When an O atom (bonded to 2 In, 1 Ga and 1 Zn at 1.88 to 2.21 Å) in melt-quenched amorphous InGaZnO4 (quench rate 270 K/ps) (defect-free, quenched sample 8) is calculated with LAK on r2SCAN geometries (remark: such values missed their lab check; a learned potential made the glass), the ¹⁷O QCC (C_Q) is -3.08 MHz.